Simulation summary

r2SCAN gives an extra Cu atom in amorphous Na2Si2O5 (charge -1, mean over cells' lowest sites) (remark: this method missed its lab check; a learned potential made the glass) a d_min(Cu–X), X = any neighbouring atom of 1.91 angstrom.
r2SCAN gives interstitial Cu in a-Si:H with 10 at.% H (charge state +1, ground-state site in each structural model, averaged over models) (remark: this method missed its lab check; a learned potential made the glass) a d_min(Cu–X), X = any neighbouring atom of 2.34 angstrom.